DFT results

LiThSnSb(001) surface in P4/nmm by PET-MAD (on structures that it relaxed, not DFT) => barrier to splitting gaseous NH3 by a learned potential, which relaxed the structures 0.23 eV, barrier to splitting adsorbed NH3 by a learned potential, which relaxed the structures 1.06 eV
Si(001) + 1 As + 2 P + 2 H (structure 651009) by PBEsol => energy from the start 0.55 eV
Be2AsI in I-42d by HSE06+D3 => net moment 0.00 μB/atom
monoclinic lanthanum borate by HSE06 => calculated least direct gap 6.55 eV